First-principles data

formula & space group & case & functional & specific surface energy [J/m^2] \\
\hline
Y$_2$ZrSb$_3$(110) surface & I4/mmm & slab thickness = 12.0 Å & MACE-MPA-0 (machine-learned potential) & 0.45 \\